PET-OMAD-S (machine-learned potential) run on HfSeTe (Cm) (remark: doubtful: it includes the strain energy of another functional's geometry) finished: formation energy from the elements = -1.1 eV per atom
optB86b-vdW run on SnGe4C (Cm) (remark: doubtful: it includes the strain energy of another functional's geometry) finished: formation energy from the elements = 0.4 eV per atom
MS-B86bl run on Mg2Cd3S2Se3 (Cm) (remark: doubtful: it includes the strain energy of another functional's geometry) finished: formation energy from the elements = -0.9 eV per atom
HSE06 hybrid DFT run on Cd2GeSiP4 (I-4) finished: formation energy from the elements = -0.2 eV per atom